Simulation summary

- tetragonal AlY8 (I4/mmm, #139), (110) surface plane, slab thickness = 22.1 Å: r2SCAN mean distance to the nearest neighbour 3.376 Å, distance between the film's outermost nuclei 19.98 Å, shortest distance between two atoms 3.290 Å
- Ta2Nb2CN (P3m1), (11-20) surface, 7.8 Å film: r2SCAN mean distance to the nearest neighbour 2.106 Å, distance between the film's outermost nuclei 6.117 Å, shortest distance between two atoms 2.018 Å
- monoclinic Ag2Ca3Ba2 (C2/m, #12), (110) surface plane, slab thickness = 12.6 Å: r2SCAN mean distance to the nearest neighbour 3.160 Å, distance between the film's outermost nuclei 11.38 Å, shortest distance between two atoms 3.041 Å
- hexagonal OsHfAs (P-62m, #189), (10-10) surface plane, slab thickness = 16.9 Å: PBEsol mean distance to the nearest neighbour 2.555 Å, distance between the film's outermost nuclei 15.50 Å, shortest distance between two atoms 2.435 Å
- TiV6Mo5, (010) film, about 13 Å thick ({110} on the underlying cubic axes), with Ta for the outermost V: PBEsol mean distance to the nearest neighbour 2.613 Å, height between the outermost atoms 11.00 Å, distance from a replaced site to the nearest atom of the rest of the film 2.625 Å
- tetragonal InPd2Mg3 (P4/mmm, #123), (110) surface plane, slab thickness = 8.7 Å: r2SCAN mean distance to the nearest neighbour 2.757 Å, distance between the film's outermost nuclei 6.857 Å, shortest distance between two atoms 2.611 Å
- Cs2HgSnTe4 (I-42m), (100) surface, 13.5 Å film: HSE06 mean distance to the nearest neighbour 3.043 Å, distance between the film's outermost nuclei 12.22 Å, shortest distance between two atoms 2.761 Å
- Ba3Y2O6 (I4/mmm), (101) surface, 4.3 Å film: r2SCAN mean distance to the nearest neighbour 2.266 Å, distance between the film's outermost nuclei 3.641 Å, shortest distance between two atoms 2.084 Å
- orthorhombic LaSr2F8 (Immm, #71), (001) surface plane, slab thickness = 6.1 Å: r2SCAN mean distance to the nearest neighbour 2.409 Å, distance between the film's outermost nuclei 4.008 Å, shortest distance between two atoms 2.347 Å
- B27-titanium monoboride, (110) surface plane, slab thickness = 8.1 Å: r2SCAN mean distance to the nearest neighbour 2.019 Å, distance between the film's outermost nuclei 7.554 Å, shortest distance between two atoms 1.724 Å
- orthorhombic NbTaGe (Pnma, #62), (001) surface plane, slab thickness = 8.4 Å: r2SCAN mean distance to the nearest neighbour 2.631 Å, distance between the film's outermost nuclei 6.832 Å, shortest distance between two atoms 2.610 Å
- GeSiO4 (P21/c), (001) surface, 9.4 Å film: r2SCAN mean distance to the nearest neighbour 1.723 Å, distance between the film's outermost nuclei 8.767 Å, shortest distance between two atoms 1.627 Å
- tetragonal CoIr2Mn (I-4m2, #119), (100) surface plane, slab thickness = 5.5 Å: PBEsol (remark: doubtful) mean distance to the nearest neighbour 2.532 Å, distance between the film's outermost nuclei 3.752 Å, shortest distance between two atoms 2.465 Å
- face-centered cubic nickel, (111) surface plane, slab thickness = 12.0 Å: PBEsol mean distance to the nearest neighbour 2.433 Å, distance between the film's outermost nuclei 9.941 Å, shortest distance between two atoms 2.426 Å
- barite-type potassium fluoborate, (100) surface plane, slab thickness = 13.0 Å: HSE06 mean distance to the nearest neighbour 1.616 Å, distance between the film's outermost nuclei 11.92 Å, shortest distance between two atoms 1.383 Å
- double perovskite NiMnLa2O6 (P21/c, #14), (010) surface plane, slab thickness = 5.4 Å: HSE06 mean distance to the nearest neighbour 1.950 Å, distance between the film's outermost nuclei 4.668 Å, shortest distance between two atoms 1.794 Å
- Zr4NO (I41md), (110) surface, 10.7 Å film: PBEsol mean distance to the nearest neighbour 2.212 Å, distance between the film's outermost nuclei 9.704 Å, shortest distance between two atoms 2.119 Å
- L21 GaFe2Ti, (110) surface plane, slab thickness = 8.1 Å: r2SCAN mean distance to the nearest neighbour 2.492 Å, distance between the film's outermost nuclei 6.933 Å, shortest distance between two atoms 2.476 Å
- orthorhombic Ti2HfSb (Cmcm, #63), (001) surface plane, slab thickness = 5.9 Å: r2SCAN mean distance to the nearest neighbour 2.774 Å, distance between the film's outermost nuclei 4.284 Å, shortest distance between two atoms 2.690 Å
- monoclinic IrSb2 (P21/c, #14), (001) surface plane, slab thickness = 9.1 Å: r2SCAN mean distance to the nearest neighbour 2.569 Å, distance between the film's outermost nuclei 7.184 Å, shortest distance between two atoms 2.528 Å
- tetragonal HfSe (I41md, #109), (100) surface plane, slab thickness = 8.8 Å: r2SCAN mean distance to the nearest neighbour 2.657 Å, distance between the film's outermost nuclei 7.472 Å, shortest distance between two atoms 2.537 Å
- monoclinic MoYN3 (C2/c, #15), (001) surface plane, slab thickness = 8.6 Å: r2SCAN mean distance to the nearest neighbour 1.908 Å, distance between the film's outermost nuclei 7.772 Å, shortest distance between two atoms 1.736 Å
- tetragonal FeHf4 (I4/m, #87), (100) surface plane, slab thickness = 3.8 Å: r2SCAN mean distance to the nearest neighbour 2.789 Å, distance between the film's outermost nuclei 2.296 Å, shortest distance between two atoms 2.735 Å
- MgCu2Zn4 (I4/mmm), (101) surface, 7.7 Å film: r2SCAN mean distance to the nearest neighbour 2.507 Å, distance between the film's outermost nuclei 6.266 Å, shortest distance between two atoms 2.436 Å
- tetragonal In3CuSr (I4mm, #107), (100) surface plane, slab thickness = 9.0 Å: r2SCAN mean distance to the nearest neighbour 2.782 Å, distance between the film's outermost nuclei 7.234 Å, shortest distance between two atoms 2.609 Å
- triclinic CuSrO4 (P-1, #2), (001) surface plane, slab thickness = 12.2 Å: r2SCAN mean distance to the nearest neighbour 1.734 Å, distance between the film's outermost nuclei 10.97 Å, shortest distance between two atoms 1.298 Å
- orthorhombic Li2KSb (Pmmn, #59), (010) surface plane, slab thickness = 14.0 Å: HSE06 mean distance to the nearest neighbour 2.915 Å, distance between the film's outermost nuclei 13.29 Å, shortest distance between two atoms 2.691 Å
- orthorhombic SnPb4Te5 (Immm, #71), (100) surface plane, slab thickness = 4.5 Å: r2SCAN mean distance to the nearest neighbour 3.019 Å, distance between the film's outermost nuclei 2.275 Å, shortest distance between two atoms 2.963 Å
- LaInO3 (P21/m), (010) surface, 6.1 Å film: HSE06 mean distance to the nearest neighbour 2.110 Å, distance between the film's outermost nuclei 4.427 Å, shortest distance between two atoms 2.017 Å
- Cr2W, film, in (001) orientation,, thickness ≈ 13 Å, V substituted for the outermost Cr: PBEsol mean distance to the nearest neighbour 2.542 Å, height between the outermost atoms 11.86 Å, distance from a replaced site to the nearest atom of the rest of the film 2.576 Å
- manganese dioxide, film, in (001) orientation,, thickness ≈ 10 Å, Se substituted for the outermost O: PBEsol mean distance to the nearest neighbour 1.918 Å, height between the outermost atoms 12.06 Å, distance from a replaced site to the nearest atom of the rest of the film 2.401 Å
- hexagonal Co3FeSc2 (P63/mmc, #194), (10-10) surface plane, slab thickness = 8.4 Å: PBEsol mean distance to the nearest neighbour 2.463 Å, distance between the film's outermost nuclei 7.117 Å, shortest distance between two atoms 2.319 Å